SrCuIn2Ge (I4mm), on the lattice of SrAuIn2Ge; PBEsol; electronic density of states near the Fermi level (within about 0.2 eV): 0.243 states/eV per atom
chromium copper telluride CrCuTe4 (P2/m), keeping the CrAuTe4 lattice; PBEsol; electronic density of states near the Fermi level (within about 0.2 eV): 0.389 states/eV per atom; DOS spin polarization near EF: -31.00 %; maximum local spin moment: 2.797 Bohr magnetons
Mo-Pd compound MoPd4 (I4/m), ε_biax = +1% in the (001) plane; LDA; electronic density of states near the Fermi level (within about 0.2 eV): 0.786 states/eV per atom; energy relative to the unstrained structure: 2.423 meV atom⁻¹; average in-plane stress (tensile positive): 2.696 GPa
B4N3As (P3m1); v2-sregTM; electronic density of states near the Fermi level (within about 0.2 eV): 0.170 states/eV per atom
Hg2SeTe (R3m); r2SCAN; electronic density of states near the Fermi level (within about 0.2 eV): 0.410 states/eV per atom; Fermi velocity averaged over the Fermi surface: 4.886 10⁵ m/s
Sc-Zr-Cu compound ScZr4Cu (P4/mmm); rVV10; electronic density of states near the Fermi level (within about 0.2 eV): 1.260 states/eV per atom
CrB-type zirconium monosilicide, under uniaxial strain of +2.4% in the [010] direction; LDA; electronic density of states near the Fermi level (within about 0.2 eV): 0.297 states/eV per atom; Fermi velocity averaged over the Fermi surface: 4.982 10⁵ m/s
In3BN2P2 (P-4m2), +1.5% biaxial strain in the (001) plane; LDA; electronic density of states near the Fermi level (within about 0.2 eV): 0.103 states/eV per atom
L12 Pt3In (Pm-3m), ε_biax = +1.6% in the (111) plane; r2SCAN+D3(BJ); electronic density of states near the Fermi level (within about 0.2 eV): 0.708 states/eV per atom; Fermi velocity averaged over the Fermi surface: 4.204 10⁵ m/s; energy relative to the unstrained structure: 8.423 meV atom⁻¹; average in-plane stress (tensile positive): 5.099 GPa
Hf-V-Ru compound HfV3Ru4 (P4/mmm); optB88-vdW; electronic density of states near the Fermi level (within about 0.2 eV): 1.163 states/eV per atom; DOS spin polarization near EF: 42.54 %; maximum local spin moment: 1.117 Bohr magnetons
Zn-Al compound Zn3Al5 (Cmmm); WC; electronic density of states near the Fermi level (within about 0.2 eV): 0.336 states/eV per atom
Ti2NAs (R3m); r2SCAN; electronic density of states near the Fermi level (within about 0.2 eV): 0.185 states/eV per atom; Fermi velocity averaged over the Fermi surface: 3.878 10⁵ m/s; free-carrier plasma energy averaged over all directions: 2.359 eV; in-plane Drude plasma frequency: 2.443 eV; bare c-axis plasma frequency ωp,c: 2.180 eV; ρ0λ averaged over transport directions: 38.91 10⁻¹⁶ Ω m²
Sr-La-Ag-Cu compound SrLaAgCu (F-43m), keeping the CaLaAgCu lattice; r2SCAN; electronic density of states near the Fermi level (within about 0.2 eV): 0.697 states/eV per atom; Fermi velocity averaged over the Fermi surface: 4.455 10⁵ m/s; free-carrier plasma energy averaged over all directions: 4.411 eV; ρ0λ averaged over transport directions: 13.54 10⁻¹⁶ Ω m²
ScZrGe2As2 (P4mm); HSE06; electronic density of states near the Fermi level (within about 0.2 eV): 0.348 states/eV per atom
Pd-In compound Pd3In2 (I4/mmm), keeping the Pd3Al2 lattice; LAK; electronic density of states near the Fermi level (within about 0.2 eV): 0.291 states/eV per atom
Sn2CGe (P63mc), -3.6% (10-10) biaxial strain, out-of-plane dimension fixed; HSE06; electronic density of states near the Fermi level (within about 0.2 eV): 0.097 states/eV per atom; energy relative to the unstrained structure: 37.86 meV atom⁻¹; average in-plane stress (tensile positive): -8.455 GPa
tantalum vanadium carbide Ta5VC3 (P3m1); r2SCAN-L; electronic density of states near the Fermi level (within about 0.2 eV): 0.293 states/eV per atom
calcium copper gold oxide Ca2CuAuO4 (P4/mmm); HSE06; electronic density of states near the Fermi level (within about 0.2 eV): 0.088 states/eV per atom; isotropic shear modulus μ (Hill approximation): 45.60 GPa; E_VRH: 120.5 GPa; elastic stiffness coefficient c11: 253.0 GPa; elastic stiffness coefficient c12: 41.68 GPa; elastic stiffness coefficient c13: 56.10 GPa
tantalum(II) oxide (P4/nmm); HSE06; electronic density of states near the Fermi level (within about 0.2 eV): 0.543 states/eV per atom; Fermi velocity averaged over the Fermi surface: 4.521 10⁵ m/s
scandium tungsten oxide Sc3WO (Pm-3m); LDA; electronic density of states near the Fermi level (within about 0.2 eV): 0.517 states/eV per atom; isotropic shear modulus μ (Hill approximation): 76.66 GPa; E_VRH: 195.8 GPa; elastic stiffness coefficient c11: 224.6 GPa; elastic stiffness coefficient c12: 106.8 GPa; elastic stiffness coefficient c44: 91.44 GPa
trigonal barium silicide (P-3m1), under uniaxial strain of -2.4% in the [0001] direction; PBEsol; electronic density of states near the Fermi level (within about 0.2 eV): 0.414 states/eV per atom; Fermi velocity averaged over the Fermi surface: 5.762 10⁵ m/s; energy relative to the unstrained structure: 2.657 meV atom⁻¹; stress along the uniaxial loading direction (positive for tension): -1.509 GPa
W-Ir-Al compound WIr5Al4 (P4/mmm); PBEsol; electronic density of states near the Fermi level (within about 0.2 eV): 0.280 states/eV per atom; isotropic shear modulus μ (Hill approximation): 133.3 GPa; E_VRH: 342.3 GPa; elastic stiffness coefficient c11: 494.6 GPa; elastic stiffness coefficient c12: 130.3 GPa; elastic stiffness coefficient c13: 213.4 GPa
titanium gold nickel boride Ti2Au4Ni2B (I4/mmm); r2SCAN; electronic density of states near the Fermi level (within about 0.2 eV): 0.890 states/eV per atom; DOS spin polarization near EF: 14.42 %; maximum local spin moment: 1.248 Bohr magnetons
Nb-Cd compound NbCd3 (Pm-3m); r2SCAN-L; electronic density of states near the Fermi level (within about 0.2 eV): 0.458 states/eV per atom; Fermi velocity averaged over the Fermi surface: 4.478 10⁵ m/s